First-principles data

At the PBE0-D3(BJ)//ωB97X-D3(BJ) level, the gas-phase ion-pair formation e⁻ + HfCl3(Me-amd) → HfCl3⁺ + Me-amd⁻ + e⁻ (Me-amd: N,N'-dimethylacetamidinato) (remark: not checked against measurements) shows a thermochemical threshold energy at 0 K of 11.23 eV. According to B2GP-PLYP-D3(BJ)//ωB97X-D3(BJ), the gas-phase dissociative ionization e⁻ + Li(dmae) → Li + dmae⁺ (rearranged) + 2 e⁻ (dmae: 2-dimethylaminoethoxo) (remark: not checked against measurements) has a thermochemical threshold energy at 0 K of 9.05 eV. According to B2GP-PLYP-D3(BJ)//ωB97X-D3(BJ), dissociative electron capture by gaseous AlBrI to give AlI + Br⁻ (remark: not checked against measurements) has a thermochemical threshold energy at 0 K of -0.81 eV. According to PBE0-D3(BJ)//ωB97X-D3(BJ), the gas-phase dissociative electron attachment e⁻ + ZnMe(Me-amd) → ZnMe⁻ + Me-amd (Me-amd: N,N'-dimethylacetamidinato) (remark: not checked against measurements) has a thermochemical threshold energy at 0 K of 2.77 eV. At the r²SCAN-D4//ωB97X-D3(BJ) level, the gas-phase dissociative electron attachment e⁻ + VO(OH) → VO⁻ + OH (remark: not checked against measurements) shows a thermochemical threshold energy at 0 K of 3.40 eV. At the ωB97M-V//ωB97X-D3(BJ) level, the reaction AsO$_{2}$(OH)(g) + e⁻ → AsO$_{2}$(g) + OH⁺(g) + 2e⁻ (remark: not checked against measurements) shows a thermochemical threshold energy at 0 K of 16.12 eV. According to B2GP-PLYP-D3(BJ)//ωB97X-D3(BJ), the dipolar dissociation (DD) channel e⁻ + IrCl3(OH) → Cl⁻ + [IrCl2(OH)]⁺ + e⁻ (gas phase) (remark: not checked against measurements) has a thermochemical threshold energy at 0 K of 7.82 eV. At the CCSD(T)//ωB97X-D3(BJ) level, the gas-phase dissociative electron attachment e⁻ + TiCpBr → TiBr⁻ + Cp (remark: not checked against measurements) shows a thermochemical threshold energy at 0 K of 3.56 eV.